Calculated properties

r2SCANh run on CrGeRuO6 [P42nm] finished: formation energy = -1.73 eV/atom